Simulation summary

When N2O on fluorinated m-HfO2(001) (7.6 bridging F/nm²) (molecular adsorption, coverage 0.95 nm⁻²) is calculated with ωB97M-V//r²SCAN+rVV10 (remark: not checked against measurements; one of several forms of this termination; the surface is metastable, as it has a lower form), the adsorption energy (negative if bound) is -0.66 eV.
When SiH3(NMe2) adsorbed on α-cristobalite SiO2(101) with 4.9 single silanols per nm² (coverage 0.61 per nm², intact) is calculated with RPBE-D3//r²SCAN+rVV10 (remark: the same calculation in r2SCAN+rVV10 missed its lab check), the adsorption energy (negative if bound) is -0.71 eV.
When MgCp2 adsorbed on fluorinated α-Al2O3(0001), with 15.3 bridging F per nm² (molecular adsorption, coverage 0.73 nm⁻²) is calculated with RPBE-D3//r²SCAN+rVV10 (remark: not checked against measurements), the adsorption energy (negative if bound) is -0.42 eV.
When Mo(C6H6)(CO)3 on Mo(110) with 11.4 preadsorbed O atoms per nm² (surface cell area 1.75 nm²) is calculated with RPBE//rev-vdW-DF2 (remark: the same calculation in rev-vdW-DF2 missed its lab check on clean surfaces; the layer rearranges into a higher form than its reference, and a lower one may exist; the layer has a lower arrangement that the search missed), the adsorption energy E_ads (negative = bound) is 1.25 eV.
We ran RPBE-D3//r²SCAN+rVV10 on SiH2(NHtBu)2 adsorbed on Si(100)-(2×1), with one H on each dimer atom (molecular adsorption, coverage 0.42 nm⁻²) (remark: not checked against measurements) and found that its adsorption energy (negative if bound) is -0.48 eV.
When CF2 adsorbed on Ru(0001), with a quarter layer of O in hcp hollows (2×2) (coverage 0.99 per nm², intact) is calculated with vdW-DF2 (remark: not checked against measurements; at best metastable, as a reacted form is lower in r2SCAN+rVV10), the adsorption energy (negative if bound) is -1.94 eV.